Computed values

## cubic AuRhCuZn in #216
PET-OMat-S (machine-learned potential) results
bulk modulus B: 158 GPa